DFT results

With MACE-MPA-0 (machine-learned potential), we obtain for ZrAl2PbO6 [P4/mmm] a modulus of rigidity (Hill average) of 111.2 GPa, a Hill Young's modulus EH of 274.1 GPa, a stiffness matrix element C11 of 297.2 GPa, a stiffness matrix element C12 of 133.1 GPa, a stiffness matrix element C13 of 103.2 GPa and a stiffness matrix element C33 of 270.7 GPa.
With PET-OMat-S (machine-learned potential), we obtain for KLuO2 [P63/mmc] (at 10 GPa) a modulus of rigidity (Hill average) of 68.82 GPa, a Hill Young's modulus EH of 174.8 GPa, a stiffness matrix element C11 of 257.4 GPa, a stiffness matrix element C12 of 87.86 GPa, a stiffness matrix element C13 of 67.25 GPa and a stiffness matrix element C33 of 195.7 GPa.
Calculations on Mg6O5Se [C2/m] with r2SCAN yield a modulus of rigidity (Hill average) of 72.78 GPa, a Hill Young's modulus EH of 183.8 GPa, a ν_VRH of 0.263, a longitudinal sound velocity vl (polycrystalline) of 7.731 km/s and a polycrystalline transverse sound velocity of 4.384 km/s.
With r2SCAN+D3(BJ), we obtain for GaOBr [Pmmn] a modulus of rigidity (Hill average) of 27.79 GPa, a Hill Young's modulus EH of 69.40 GPa and a ν_VRH of 0.249.